Calculated properties

At the HSE06 level, UWB4 in Cmmm, orthorhombic (remark: doubtful: it includes the strain energy of another functional's geometry) shows an energy of formation of -0.63 eV per atom.

According to PBEsol, Pd6Al5 in Immm, orthorhombic has a lowest optical phonon at the zone centre (negative if imaginary) of 71.34 cm⁻¹.

According to PBEsol, Zn substituting for Pd in Y2PdGa in P21/m (1 in 8) has a density of states within about 0.4 eV of the Fermi level of 0.722 states/eV per atom.

According to PBEsol, HgSbAs in P3m1, trigonal has a density of states within about 0.2 eV of the Fermi level of 0.316 states/eV per atom and a mean Fermi velocity of 9.111 10⁵ m/s.

According to PET-OMAD-S (machine-learned potential), Ir6Rh6TiAl3 in Fmm2, orthorhombic has a transverse speed of sound in a polycrystal of 2.942 km/s and an elastic Debye temperature of 408.3 K.

According to r2SCAN, substitutional Pd on the Rh site in NbRh3 in Pm-3m, cubic (with 4.17% palladium) has a density of states within about 0.4 eV of the Fermi level of 0.616 states/eV per atom.

According to r2SCAN+rVV10, substitutional Mg on the Ag site in Co2AgCu2 in R-3m, rhombohedral (1/7 substitution) (remark: doubtful) has a net spin moment of the cell of 25.8 μB.

According to LDA, a neutral Ag-on-Al antisite in YAuAgAl in F-43m (32-atom cell) has a density of states within about 0.4 eV of the Fermi level of 0.423 states/eV per atom.

According to r2SCAN, a neutral vacancy on the Sb sublattice (site 7 of 8) in ordered In0.5Ga0.25Al0.25Sb in Pm, monoclinic (32-site supercell) has a mean outward shift of the defect site's first shell of neighbours of -0.285 Å and a largest shift of a host atom of 0.851 Å.

At the HSE06 level, a neutral Y vacancy in Y2Sc2GaN5 in R-3m (30-atom cell, from the pure elements) (remark: doubtful: it includes the strain energy of another functional's geometry) shows a defect formation energy of 10.02 eV.

According to r2SCAN, LaVNiP2 in I-4m2 has a density of states within about 0.4 eV of the Fermi level of 0.421 states/eV per atom, a spin polarisation near the Fermi level of 29.66 % and a largest spin moment on one atom of 1.585 μB.

According to HSE06, MgY2AlN in P4/mmm, tetragonal has a density of states within about 0.4 eV of the Fermi level of 0.128 states/eV per atom.

At the r2SCAN+rVV10 level, substitutional Pt on the Fe site in ordered Zr0.5Ti0.5FeIrAl in P-4m2, tetragonal (1/8 substitution) (remark: doubtful) shows a substitution energy of -1.03 eV.

At the LDA level, YNiCuZn(11-20) surface in R3m, rhombohedral (8.3 Å slab) shows a density of states within about 0.2 eV of the Fermi level of 0.604 states/eV per atom.

According to AM05, Ti2TaSi2(101) surface in P4/mbm, tetragonal (9.0 Å slab) (remark: doubtful: it includes the strain energy of another functional's geometry) has a surface energy of 2.88 J/m².

According to MS-B86bl, Nb6RuIn in Pm-3, cubic has a density of states within about 0.4 eV of the Fermi level of 0.764 states/eV per atom.